When the reaction O-H* + O-Ni(acac)* → (O)2Ni* + Hacac (later ligand exchange; following O-H* + Ni(acac)2 → O-Ni(acac)* + Hacac; the grafted Ni is bonded to one O, one OH and one Si of the surface) on amorphous SiO2 with 4.1×10¹⁴ OH/cm² (1.45 nm² slab cell) is calculated with transition-state theory on HSE06-D3(BJ)//r²SCAN+rVV10 (remark: r2SCAN+rVV10 missed its lab check on barriers; a second program differs on some of this step's energies; a spin crossing wasn't calculated; a structure isn't fully relaxed; one patch of a glass that a learned potential made; the products lie above the transition state), the log₁₀ of the first-order rate constant for barrier crossing at 100 °C, in s⁻¹ is 2.2, the log₁₀ of the first-order rate constant for barrier crossing at 200 °C, in s⁻¹ is 4.4, the log₁₀ of the first-order rate constant for barrier crossing at 300 °C, in s⁻¹ is 5.8 and the log₁₀ of the first-order rate constant for barrier crossing at 400 °C, in s⁻¹ is 6.7.